LAK predicts that sodium thallium barium bromide (NaTlBa2Br6) (space group R3, No. 146) has a calculated band-gap energy of 4.48 eV.
DFT-HSE06 gives Na2InAsI6 (space group R3, No. 146) a calculated band-gap energy of 1.54 eV.
WC predicts that hafnium ruthenium nitride (HfRuN) (space group P4/nmm, No. 129) has an atomic volume of 12.4 Å³/atom.
DFT (LDA) gives potassium rubidium sodium sulfide (KRbNa2S2) (space group P4mm, No. 99) a ΔEf of -1.19 eV/atom.